First-principles data

PBEsol on HSE06 geometries run on IGZO (InGaZnO₄) (space group P2/m), defect pair of an interstitial F atom and a Sn dopant on a Ga site (Fᵢ–Sn(Ga)), Ga and Zn ordered in rows, charge +1, spin 1/2, about Cs symmetry, nucleus: O with 2 Ga at 1.81 to 2.01 Å, with the most spin finished: isotropic hyperfine interaction with the oxygen-17 nucleus = -21.7 MHz, electron–nuclear dipolar coupling constant T for ¹⁷O (A∥ = A_iso + 2T) = -73.3 MHz, ¹⁷O quadrupole coupling constant = -6.02 MHz, Voronoi spin population of the atom = 0.460 electrons
r2SCAN on HSE06 geometries run on α-quartz SiO2 (space group P3221), Be on Si's site, charge -1, spin 1/2, about C1 symmetry, nucleus: O with 2 Si at 1.62 Å, 2.66 Å from the atom with the most spin (remark: in a test radical the isotropic part was over 25% off the all-electron value) finished: isotropic hyperfine interaction with the oxygen-17 nucleus = -9.22 MHz, electron–nuclear dipolar coupling constant T for ¹⁷O (A∥ = A_iso + 2T) = -2.45 MHz
HSE06 hybrid DFT run on m-hafnium oxide, interstitial O (Oᵢ), charge -1, spin 1/2, about C1 symmetry, nucleus: O with 3 Hf at 2.04 to 2.14 Å, 2.51 Å from the atom with the most spin (remark: this charge is never the stable one) finished: isotropic hyperfine interaction with the oxygen-17 nucleus = -8.56 MHz, electron–nuclear dipolar coupling constant T for ¹⁷O (A∥ = A_iso + 2T) = -5.92 MHz, ¹⁷O quadrupole coupling constant = 1.05 MHz, electric field gradient asymmetry parameter = 0.80, Voronoi spin population of the atom = 0.032 electrons, net s-electron spin within the atom's projector augmented-wave sphere = 0.001 electrons
PBEsol on HSE06 geometries run on tetragonal SrTiO3 (space group I4/mcm), Mg on Ti's site, charge -1, spin 1/2, about C1 symmetry, nucleus: O with 1 Ti at 1.82 Å, 1 Mg at 2.03 Å and 3 Sr at 2.61 to 2.83 Å, 2.94 Å from the atom with the most spin (remark: this charge is never the stable one; some of the distortion may be the host's own) finished: isotropic hyperfine interaction with the oxygen-17 nucleus = -3.14 MHz, electron–nuclear dipolar coupling constant T for ¹⁷O (A∥ = A_iso + 2T) = -6.08 MHz, ¹⁷O quadrupole coupling constant = -0.97 MHz, Voronoi spin population of the atom = 0.038 electrons
PBEsol on HSE06 geometries run on hafnium silicate (HfSiO₄) (space group I4₁/amd), oxygen divacancy (Va(O)–Va(O)), charge -3, spin 1/2, about C1 symmetry, nucleus: O with 1 Si at 1.62 Å and 2 Hf at 2.09 to 2.26 Å, 2.26 Å from the atom with the most spin finished: isotropic hyperfine interaction with the oxygen-17 nucleus = -6.74 MHz, electron–nuclear dipolar coupling constant T for ¹⁷O (A∥ = A_iso + 2T) = -4.18 MHz, ¹⁷O quadrupole coupling constant = -2.86 MHz, Voronoi spin population of the atom = 0.045 electrons
PBEsol on HSE06 geometries run on α-alumina, defect pair of a vacant Al site and a C dopant on an Al site (Va(Al)–C(Al)), charge -1, spin 1/2, about C1 symmetry, nucleus: O with 3 Al at 1.87 to 1.94 Å, with the most spin finished: isotropic hyperfine interaction with the oxygen-17 nucleus = -25.6 MHz, electron–nuclear dipolar coupling constant T for ¹⁷O (A∥ = A_iso + 2T) = -81.3 MHz, ¹⁷O quadrupole coupling constant = -7.40 MHz, Voronoi spin population of the atom = 0.529 electrons
PBEsol on HSE06 geometries run on monoclinic zirconia (space group P2₁/c), interstitial C atom (Cᵢ), charge +3, spin 1/2, about C1 symmetry, nucleus: O with 1 C at 1.35 Å and 3 Zr at 2.25 to 2.43 Å, 1.35 Å from the atom with the most spin (remark: this charge is never the stable one) finished: isotropic hyperfine interaction with the oxygen-17 nucleus = -19.6 MHz, electron–nuclear dipolar coupling constant T for ¹⁷O (A∥ = A_iso + 2T) = -15.8 MHz, ¹⁷O quadrupole coupling constant = -7.15 MHz, Voronoi spin population of the atom = 0.096 electrons
DD-PBE0 on HSE06 geometries run on wurtzite zinc oxide (space group P6₃mc), Pt dopant on a Zn site (Pt(Zn)), charge +2, spin 1, about C3v symmetry, nucleus: O with 1 Pt at 2.03 Å and 3 Zn at 2.05 Å, 2.03 Å from the atom with the most spin (remark: the ground state is unsure) finished: isotropic hyperfine interaction with the oxygen-17 nucleus = -1.95 MHz, electron–nuclear dipolar coupling constant T for ¹⁷O (A∥ = A_iso + 2T) = 1.46 MHz, ¹⁷O quadrupole coupling constant = -5.86 MHz, Voronoi spin population of the atom = 0.016 electrons
DD-PBE0 on HSE06 geometries run on anatase titanium dioxide (space group I4₁/amd), Fe dopant on a Ti site (Fe(Ti)), charge +2, spin 2, about Cs symmetry, nucleus: O with 1 Fe at 1.84 Å and 2 Ti at 1.98 Å, 1.84 Å from the atom with the most spin (remark: a lower, rearranged state exists) finished: isotropic hyperfine interaction with the oxygen-17 nucleus = -2.41 MHz, electron–nuclear dipolar coupling constant T for ¹⁷O (A∥ = A_iso + 2T) = -5.01 MHz, ¹⁷O quadrupole coupling constant = -4.60 MHz, Voronoi spin population of the atom = 0.046 electrons
r2SCAN on HSE06 geometries run on HZO (HfZrO₄) (space group Pc), interstitial O (Oᵢ), polar orthorhombic phase, Hf and Zr in alternate (001) planes, charge +1, spin 1/2, about C1 symmetry, nucleus: O with 2 Zr at 2.04 to 2.21 Å and 1 Hf at 2.14 Å, 2.45 Å from the atom with the most spin (remark: this charge is never the stable one; in a test radical the isotropic part was over 25% off the all-electron value) finished: isotropic hyperfine interaction with the oxygen-17 nucleus = -7.20 MHz, electron–nuclear dipolar coupling constant T for ¹⁷O (A∥ = A_iso + 2T) = -9.23 MHz
DD-PBE0 on HSE06 geometries run on monoclinic gallium oxide, P dopant on an O site (P(O)), charge 0, spin 1/2, on the O site with 3 Ga at a mean 1.91 Å, about Cs symmetry, nucleus: O with 3 Ga at 1.85 to 1.95 Å, 2.83 Å from the atom with the most spin, mean of 2 alike (remark: this charge is never the stable one) finished: isotropic hyperfine interaction with the oxygen-17 nucleus = -35.0 MHz, electron–nuclear dipolar coupling constant T for ¹⁷O (A∥ = A_iso + 2T) = -8.61 MHz, ¹⁷O quadrupole coupling constant = 5.30 MHz, Voronoi spin population of the atom = 0.057 electrons
HSE06 hybrid DFT run on rutile tin dioxide (space group P4₂/mnm), vacant Sn site (Va(Sn)), charge -1, spin 1/2, about C1 symmetry, nucleus: O with 3 Sn at 2.05 to 2.09 Å, 2.57 Å from the atom with the most spin (remark: the state is in doubt) finished: isotropic hyperfine interaction with the oxygen-17 nucleus = -10.7 MHz, electron–nuclear dipolar coupling constant T for ¹⁷O (A∥ = A_iso + 2T) = -6.05 MHz, ¹⁷O quadrupole coupling constant = 6.64 MHz, electric field gradient asymmetry parameter = 0.25, Voronoi spin population of the atom = 0.031 electrons, net s-electron spin within the atom's projector augmented-wave sphere = 0.001 electrons
HSE06 hybrid DFT run on c-indium oxide, Co dopant on an In site (Co(In)), charge 0, spin 2, on the In site with 6 O at a mean 2.18 Å, about S6 symmetry, nucleus: O with 4 In at 2.14 to 2.21 Å, 4.52 Å from the atom with the most spin, mean of 6 alike finished: isotropic hyperfine interaction with the oxygen-17 nucleus = -0.35 MHz, electron–nuclear dipolar coupling constant T for ¹⁷O (A∥ = A_iso + 2T) = -0.28 MHz, ¹⁷O quadrupole coupling constant = 1.32 MHz, electric field gradient asymmetry parameter = 0.43, Voronoi spin population of the atom = 0.005 electrons, l = 1 component of the spin population in the atom's PAW sphere = 0.004 electrons